First-principles data

strontium gallate (SrGa₂O₄) (space group P2₁/c), interstitial strontium (Srᵢ), at the defect's most favorable μ limit
functional: r2SCAN with HSE06 band edges
remark: further charges may be stable
ΔEf(q = +2) with the Fermi energy at the VBM: -6.14 eV

SbPO4 (space group P21/m), self-trapped hole
functional: r2SCAN+rVV10
polaron stabilization energy: 0.42 eV
trap level above the valence band edge: 1.60 eV
energy cost of the lattice distortion: 1.18 eV
activation energy for hopping: 0.15 eV